DFT (r2SCAN) gives Zr₁₁Ni₄Zn₉ [Cmmm, orthorhombic] an average volume per atom of 17.5 Å^3/atom.
DFT (r2SCAN) gives Sr₂Ir₅B₄ [Fmmm, orthorhombic] an average volume per atom of 14.4 Å^3/atom.
r2SCAN+rVV10 predicts that Tl₂AgPdCl₆ [I4/m, tetragonal] has an average volume per atom of 24.5 Å^3/atom.
r2SCAN+rVV10 gives La₆CuTe₂ [P6̄2m, hexagonal] an average volume per atom of 30.9 Å^3/atom.
r2SCAN+rVV10 gives Y₄BiAs₂ [Cmcm, orthorhombic] an average volume per atom of 27.5 Å^3/atom.
DFT (r2SCAN) predicts that La₅Zn₃ [I4/mcm, tetragonal] has an average volume per atom of 28.6 Å^3/atom.
DFT (r2SCAN) predicts that Cu₂O₃ (copper sesquioxide) [Ia3̄, cubic] has an average volume per atom of 9.8 Å^3/atom.
DFT (r2SCAN) gives Sc₄SiSb [P2₁/m, monoclinic] an average volume per atom of 21.7 Å^3/atom.